Simulation summary

formula & symmetry & theory & result \\
\hline
Hg$_2$P$_2$Yb & No. 164 & HSE06 & elastic constant C44 17.83 GPa; Poisson's ratio (Hill average) 0.288; longitudinal speed of sound in a polycrystal 3.227 km/s; transverse speed of sound in a polycrystal 1.761 km/s; elastic Debye temperature 206.6 K \\
HfLa$_2$O$_6$Pb & No. 146 & TASK & hole mass (harmonic mean over directions) 2.699 m_e \\